Relaxed structures from a DFT study of interstitial H in CdTe (F-43m)

They can include metastable forms, forms that only their symmetry keeps from distorting, and reference structures, such as a clean host or a free molecule. Many lattices were held, and may come from another functional. Learned potentials proposed many of the starting structures, and made any amorphous part.

A supercell with the defect (108 Cd, 1 H and 108 Te atoms, charge +1), relaxed in r2SCAN:
217
Lattice="0 0 19.6721 0 19.6724 0 -19.6724 0 0" pbc="T T T"
Cd -6.584 -0.002 0.002
Cd -3.286 3.328 0.029
Cd -0.002 13.089 0.002
Cd -16.346 16.387 0.029
H -0.934 18.731 0.934
Te -11.471 1.644 1.639
Te -4.933 1.655 1.626
Te -8.2 4.925 1.635
Te -1.637 4.953 1.637
Te -18.028 8.202 1.639
Te -11.472 8.2 1.642
Te -4.922 8.2 1.637
Te -14.747 11.472 1.636
Te -8.21 11.461 1.645
Te -1.64 11.467 1.64
Te -18.017 14.738 1.626
Te -11.472 14.75 1.637
Te -14.719 18.035 1.637
Te -8.206 18.032 1.64
Te -17.98 1.692 1.683
Te -14.727 4.945 1.653
Te -4.96 14.712 1.663
Te -1.9 17.769 1.903
Cd -9.841 0.005 3.284
Cd -13.104 3.28 3.283
Cd -6.574 3.298 3.285
Cd -0.029 3.327 3.285
Cd -16.392 6.57 3.283
Cd -9.839 6.561 3.281
Cd -3.291 6.578 3.291
Cd -19.668 9.833 3.283
Cd -13.112 9.834 3.281
Cd -6.566 9.829 3.282
Cd -16.374 13.098 3.285
Cd -9.843 13.107 3.282
Cd -3.285 13.081 3.285
Cd -13.095 16.381 3.291
Cd -6.593 16.388 3.285
Cd -16.346 19.643 3.285
Cd -3.413 0.112 3.412
Cd -19.561 16.259 3.413
Te -14.751 1.643 4.92
Te -8.197 1.642 4.919
Te -1.625 1.655 4.934
Te -18.029 4.922 4.92
Te -11.473 4.92 4.921
Te -4.918 4.92 4.918
Te -14.752 8.199 4.921
Te -8.199 8.194 4.922
Te -1.637 8.2 4.922
Te -18.03 11.474 4.919
Te -11.478 11.472 4.922
Te -4.927 11.464 4.928
Te -8.208 14.745 4.928
Te -14.751 14.753 4.919
Te -18.017 18.046 4.934
Te -11.472 18.035 4.922
Te -1.662 14.712 4.96
Te -4.959 18.01 4.959
Cd -13.109 0.003 6.561
Cd -6.589 0.01 6.588
Cd -16.392 3.281 6.562
Cd -9.837 3.283 6.56
Cd -3.285 3.298 6.573
Cd -19.669 6.564 6.561
Cd -13.113 6.56 6.559
Cd -6.562 6.558 6.562
Cd -16.389 9.836 6.561
Cd -9.839 9.834 6.561
Cd -3.282 9.83 6.565
Cd -19.662 13.083 6.589
Cd -13.114 13.11 6.562
Cd -6.565 13.108 6.564
Cd -16.374 16.387 6.574
Cd -9.843 16.39 6.565
Cd -3.285 16.387 6.592
Cd -0.002 19.67 6.583
Te -18.03 1.641 8.199
Te -11.475 1.643 8.197
Te -4.918 1.642 8.197
Te -14.753 4.919 8.194
Te -8.198 4.918 8.198
Te -1.635 4.925 8.2
Te -18.029 8.197 8.198
Te -11.476 8.196 8.198
Te -4.922 8.194 8.2
Te -14.753 11.474 8.198
Te -8.201 11.471 8.201
Te -1.645 11.462 8.211
Te -4.927 14.745 8.208
Te -18.03 14.753 8.198
Te -11.478 14.75 8.2
Te -14.747 18.036 8.2
Te -8.21 18.027 8.21
Te -1.64 18.032 8.205
Cd -16.386 0.003 9.836
Cd -9.842 0.007 9.841
Cd -3.284 0.005 9.839
Cd -19.67 3.286 9.836
Cd -13.113 3.285 9.834
Cd -6.561 3.283 9.836
Cd -16.388 6.56 9.834
Cd -9.837 6.559 9.836
Cd -3.282 6.561 9.838
Cd -19.666 9.831 9.842
Cd -13.113 9.835 9.837
Cd -6.561 9.834 9.838
Cd -16.389 13.111 9.837
Cd -9.839 13.111 9.838
Cd -3.282 13.107 9.843
Cd -19.668 16.389 9.84
Cd -13.112 16.391 9.838
Cd -6.566 16.39 9.843
Te -14.752 1.643 11.473
Te -8.197 1.643 11.474
Te -1.639 1.644 11.47
Te -18.029 4.92 11.473
Te -11.475 4.919 11.475
Te -4.921 4.92 11.473
Te -14.753 8.197 11.475
Te -8.198 8.196 11.476
Te -1.642 8.2 11.472
Te -18.029 11.475 11.475
Te -11.476 11.473 11.477
Te -4.922 11.473 11.478
Te -14.752 14.751 11.473
Te -8.199 14.75 11.478
Te -1.637 14.75 11.472
Te -18.028 18.033 11.471
Te -11.472 18.03 11.472
Te -4.922 18.035 11.472
Cd -19.657 0.015 13.094
Cd -13.098 0.011 13.098
Cd -6.561 0.003 13.108
Cd -16.386 3.287 13.108
Cd -9.835 3.285 13.112
Cd -3.284 3.28 13.102
Cd -19.662 6.574 13.098
Cd -13.111 6.561 13.11
Cd -6.559 6.559 13.112
Cd -16.388 9.838 13.113
Cd -9.837 9.835 13.113
Cd -3.282 9.834 13.111
Cd -19.669 13.111 13.108
Cd -13.113 13.113 13.113
Cd -6.562 13.11 13.113
Cd -16.392 16.389 13.103
Cd -9.838 16.391 13.111
Cd -3.291 16.382 13.094
Te -1.653 4.945 14.727
Te -1.636 11.472 14.747
Te -14.727 18.02 14.727
Te -8.2 18.037 14.747
Te -1.637 18.035 14.72
Te -18.029 1.643 14.754
Te -11.473 1.643 14.752
Te -4.919 1.643 14.751
Te -14.751 4.921 14.751
Te -8.194 4.919 14.753
Te -18.029 8.199 14.752
Te -11.475 8.197 14.753
Te -4.921 8.199 14.752
Te -14.753 11.478 14.754
Te -8.198 11.474 14.753
Te -18.029 14.753 14.751
Te -11.473 14.751 14.752
Te -4.918 14.754 14.752
Cd -16.338 0.002 16.338
Cd -19.67 3.334 16.338
Cd -0.029 16.388 16.346
Cd -3.286 19.644 16.346
Cd -9.836 0.003 16.385
Cd -13.109 3.287 16.385
Cd -6.563 3.281 16.391
Cd -16.386 6.564 16.385
Cd -9.835 6.559 16.387
Cd -3.284 6.569 16.391
Cd -19.67 9.836 16.385
Cd -13.113 9.838 16.387
Cd -6.561 9.836 16.388
Cd -16.392 13.111 16.391
Cd -9.837 13.112 16.389
Cd -3.285 13.099 16.374
Cd -13.103 16.389 16.392
Cd -6.574 16.388 16.374
Te -14.754 1.643 18.029
Te -8.199 1.642 18.03
Te -1.684 1.692 17.981
Te -18.028 4.918 18.028
Te -11.473 4.92 18.029
Te -4.92 4.922 18.028
Te -14.752 8.199 18.029
Te -8.197 8.197 18.029
Te -1.639 8.202 18.028
Te -18.031 11.473 18.03
Te -11.475 11.475 18.029
Te -4.919 11.475 18.03
Te -1.625 14.739 18.018
Te -14.751 14.753 18.029
Te -8.197 14.754 18.03
Te -17.98 17.989 17.981
Te -11.47 18.034 18.028
Te -4.933 18.047 18.018
Cd -19.241 0.433 19.24
Cd -3.413 16.259 19.562
Cd -13.095 0.015 19.657
Cd -16.338 3.334 19.669
Cd -9.837 3.286 19.669
Cd -19.657 6.578 19.656
Cd -13.098 6.574 19.661
Cd -6.562 6.564 19.669
Cd -16.386 9.837 19.669
Cd -9.842 9.831 19.665
Cd -3.284 9.833 19.667
Cd -13.109 13.111 19.669
Cd -6.59 13.083 19.662
Cd -9.84 16.389 19.667
